Calculated properties

r²SCAN+rVV10 predicts that Y-substituted rutile TiO2 (8-f.u. supercell, 2 Y_Ti, 1 oxygen vacancy) (most stable configuration found, (101)-oriented film pseudomorphic on IrO2, P1 symmetry) (remark: not checked against measurements; the rutile cell is partly reconstructed; the film keeps a shear from its dopants' order) has an εin-plane imposed through the basal lattice constant (tensile strain positive) of -5.57 % and a c-parameter misfit strain imposed on the film plane (+ tensile, − compressive) of 0.77 %.